Calculated properties

Within SCAN+rVV10, tantalum at the cadmium position in tetragonal copper cadmium germanium selenide (1 in every 4 substituted) (remark: doubtful: it includes the strain energy of another functional's geometry) is found to have a substitution energy E<sub>sub</sub> of 1.5 eV.
A neutral Mg vacancy (next to 4 Ga and 8 Mg) in Mg2Ga (R32) (24-atom cell) was studied in r2SCAN+D3(BJ)-ATM, where its density of states within about 0.4 eV of the Fermi energy equals 0.355 states/eV per atom.
monoclinic Ba<sub>4</sub>I<sub>4</sub>Po (#12) was studied in GGA-PBEsol, where its cell volume per atom equals 45 A^3/atom.
monoclinic Al<sub>2</sub>Ga<sub>4</sub>S<sub>3</sub>Te<sub>3</sub> (#8) was studied in rev-vdW-DF2, where its calculated bandgap energy equals 1.2 eV.
cubic BaO<sub>3</sub>W (#221) was studied in r2SCAN-L, where its cell volume per atom equals 13 A^3/atom.
Within HSE, a neutral zinc antisite on the indium site in hexagonal InN<sub>2</sub>Ti<sub>4</sub>Zn (#187) (32-atom supercell) is found to have a density of states within about 0.4 eV of the Fermi energy of 0.332 states/eV per atom.
Within HSE12s, cubic Au<sub>2</sub>MgSc (#225) is found to have a calculated bandgap energy of 0.0 eV.
La substituting for Zr (site 1 of 2) in BaSr3Zr4O12 (Pm) (1 in 8) was studied in r²SCAN, where its substitution energy E<sub>sub</sub> equals 4.6 eV.